Simulation summary

Q: What does PBEsol give for RaAlInTe<sub>4</sub> (space group I222) (uniaxial strain ∥ [100]: -2.4%)?
A: The energy difference ΔE with respect to the unstrained lattice is 2.977 meV/atom and the applied uniaxial stress (σ > 0 for tension) is -1.083 GPa.

Task: estimate the PBEsol result for Ba<sub>3</sub>CaSe<sub>4</sub> (space group P4/mmm) (-4.5% [110] uniaxial strain, lateral dimensions fixed).
Answer: energy difference ΔE with respect to the unstrained lattice 24.60 meV/atom and applied uniaxial stress (σ > 0 for tension) -5.859 GPa

Task: estimate the PBEsol result for Mg2C3 (space group Pnnm) (+4.5% shear strain between [001] and [010]).
Answer: energy difference ΔE with respect to the unstrained lattice 1.828 meV/atom and tangential stress 1.044 GPa

Task: estimate the PET-OMAD-S+D3(BJ) (machine-learned potential) result for tetragonal SrHfO<sub>3</sub> (space group I4/mcm) (+1% equibiaxial strain in (001)).
Answer: energy difference ΔE with respect to the unstrained lattice 2.531 meV/atom and mean biaxial stress (tension positive) 3.035 GPa

Q: What does PET-OMat-S+D3(BJ) (machine-learned potential) give for calcite-type MgCO<sub>3</sub> (uniaxial strain ∥ [1-100]: -3%)?
A: The energy difference ΔE with respect to the unstrained lattice is 6.066 meV/atom and the applied uniaxial stress (σ > 0 for tension) is -6.666 GPa.

Task: estimate the SevenNet-l3i5 (machine-learned potential) result for RbGeSbBr<sub>6</sub> (space group P312) (uniaxial strain ∥ [0001]: +2%).
Answer: energy difference ΔE with respect to the unstrained lattice 0.320 meV/atom and applied uniaxial stress (σ > 0 for tension) 0.121 GPa

Q: What does LDA give for KRbMg<sub>3</sub>GeP<sub>4</sub> (space group P2) (uniaxial strain ∥ [001]: +1.2%)?
A: The energy difference ΔE with respect to the unstrained lattice is 0.328 meV/atom and the applied uniaxial stress (σ > 0 for tension) is 0.356 GPa.

Task: estimate the r2SCAN result for TaP (space group I4<sub>1</sub>md) (uniaxial strain ∥ [110]: -0.8%).
Answer: energy difference ΔE with respect to the unstrained lattice 1.341 meV/atom and applied uniaxial stress (σ > 0 for tension) -3.323 GPa

Task: estimate the PET-OMat-S (machine-learned potential) result for MgZnO<sub>2</sub> (space group Pmmn) (-0.75% equibiaxial strain in (100)).
Answer: energy difference ΔE with respect to the unstrained lattice 1.160 meV/atom and mean biaxial stress (tension positive) -2.468 GPa

Q: What does PBEsol give for CsH<sub>2</sub>N (space group Cm) ((100) plane strained biaxially by +2%, remaining dimensions unchanged)?
A: The energy difference ΔE with respect to the unstrained lattice is 1.291 meV/atom and the mean biaxial stress (tension positive) is 0.530 GPa.

Q: What does EAM (force field) give for TaMo<sub>5</sub> (space group P2/m) (uniaxial strain ∥ [100]: -1%)?
A: The energy difference ΔE with respect to the unstrained lattice is 1.466 meV/atom and the applied uniaxial stress (σ > 0 for tension) is -2.951 GPa.

Q: What does Stillinger-Weber (force field) give for Zn3S2Se (space group R3m) (+4.5% biaxial strain in the (0001) plane, other dimensions held)?
A: The energy difference ΔE with respect to the unstrained lattice is 46.98 meV/atom and the mean biaxial stress (tension positive) is 7.520 GPa.

Q: What does PET-OMAD-S (machine-learned potential) give for Mg<sub>2</sub>CuAlSe<sub>4</sub> (space group I-42m) ((100) plane strained biaxially by +3%, remaining dimensions unchanged)?
A: The energy difference ΔE with respect to the unstrained lattice is 15.04 meV/atom and the mean biaxial stress (tension positive) is 3.203 GPa.

Q: What does r²SCAN+D3(BJ) give for zincblende MgSe (+1.2% equibiaxial strain in (111))?
A: The energy difference ΔE with respect to the unstrained lattice is 2.139 meV/atom and the mean biaxial stress (tension positive) is 1.093 GPa.

Q: What does PET-OMAD-S (machine-learned potential) give for Ga3P2As (space group P3m1) (-2.25% biaxial strain in the (0001) plane, other dimensions held)?
A: The energy difference ΔE with respect to the unstrained lattice is 12.84 meV/atom and the mean biaxial stress (tension positive) is -4.604 GPa.

Task: estimate the PBEsol result for In<sub>2</sub>Al<sub>2</sub>As<sub>3</sub>Sb (space group R3m) (uniaxial strain ∥ [1-100]: +1%).
Answer: energy difference ΔE with respect to the unstrained lattice 0.476 meV/atom and applied uniaxial stress (σ > 0 for tension) 0.642 GPa